Compound & Symmetry & Functional & Bulk modulus [GPa] \\
\hline
sodium yttrium niobium oxide (Na$_4$YNbO$_6$) & C2, no. 5 & DFT (PBEsol) & 81 \\
Cs5LiY6Se12 & P321 & r²SCAN+rVV10 & 31 \\
CaY2Th2Se8 & R-3m & r²SCAN+rVV10 & 30 \\
SnPb$_3$Al$_2$Zr$_8$MgN$_4$ & Pm, no. 6 & r2SCAN meta-GGA & 100 \\
Ca2HgAl & Fm-3m & r2SCAN meta-GGA & 40 \\
La$_3$RuPt$_2$In$_3$ intermetallic & P$\bar{6}$, no. 174 & r2SCAN meta-GGA & 93 \\
lithium titanium nitride (Li$_2$TiN$_2$) & P$\bar{3}$m1, no. 164 & r2SCAN meta-GGA & 136 \\
Mo$_3$W$_{25}$GeAs & P4mm, no. 99 & r2SCAN meta-GGA & 289 \\
YFe11Si & P4/nmm & r2SCAN meta-GGA & 130 \\
Nb2VS4 & Pnnm & r2SCAN meta-GGA & 102 \\
zinc molybdenum nitride (ZnMoN$_2$) & P6$_3$mc, no. 186 & r2SCAN meta-GGA & 256 \\
ordered InGa$_{0.5}$Al$_{0.5}$O$_3$ & P$\bar{1}$, no. 2 & r2SCAN meta-GGA & 158 \\